crystal & symmetry & system & theory & remark & result \\
\hline
TiNb$_{2}$Mo$_{3}$ & P4/mmm & substitutional Ta on the Nb site, 1 of 8 replaced & HSE12 & - & mean density of states in a window of roughly ±0.4 eV centred on E$_{F}$ 0.866 states/eV per atom \\
Ba$_{4}$Sn$_{2}$Bi$_{5}$ & P2/m & - & SG4 & doubtful: it includes the strain energy of another functional's geometry & heat of formation -0.71 eV/atom \\
BaSrW$_{2}$O$_{8}$ & I$\bar{4}$m2 & neutral O vacancy (site 1 of 2), 36-atom cell, μ$_{i}$ = μ$_{i}$(pure element) & rev-vdW-DF2 & doubtful: it includes the strain energy of another functional's geometry & E$_{form}$ 5.36 eV \\
Zr$_{2}$PtGe$_{2}$ & C2/m & - & r2SCAN & - & volume per atom 18.1 Å3/atom \\
Nb$_{4}$WCr$_{3}$N$_{4}$ & P4mm & neutral Nb vacancy (site 2 of 4), 48-atom cell, μ$_{i}$ = μ$_{i}$(pure element) & rev-vdW-DF2 & doubtful: it includes the strain energy of another functional's geometry & E$_{form}$ 3.44 eV \\
chalcopyrite AgInS$_{2}$ & - & substitutional vanadium on the Ag site, 10% V substitution & LDA & doubtful: the moment doesn't fit the electron count, so bands are partly filled on this k-mesh & total magnetization of the cell 3.471 μB; maximum local spin moment 2.696 μB \\
InGa$_{3}$Te$_{2}$S$_{2}$ & Pm & - & HSE06+D3(BJ) & - & calculated energy gap 0.93 eV \\
KAs & P2$_{1}$2$_{1}$2$_{1}$ & neutral K vacancy (5-fold site), 32 atoms/cell & HSE06 & - & calculated max. energy gap near E$_{F}$ 1.236 eV; calculated ε(lowest unoccupied) − ε(highest occupied) 0.000 eV \\
Mg$_{2}$Zn$_{6}$S$_{5}$Se$_{3}$ & P3m1 & substitutional Hg on the Zn site (site 3 of 6), 1 of 18 replaced & r²SCAN+SOC & doubtful: it includes the strain energy of another functional's geometry & energy of substitution 1.32 eV \\
pyrite-type SnO$_{2}$ & - & substitutional Zn on the Sn site, 1 of 16 replaced & r2SCAN & - & total magnetization of the cell 2 μB; maximum local spin moment 0.186 μB \\
AgBC$_{4}$N$_{4}$ & P$\bar{4}$3m & substitutional Cr on the B site, 1 of 4 replaced & r²SCAN+rVV10 & - & total magnetization of the cell 3 μB; maximum local spin moment 2.454 μB \\
HfTiN2 & I41/amd & - & LDA & - & mean density of states in a window of roughly ±0.4 eV centred on E$_{F}$ 0.399 states/eV per atom \\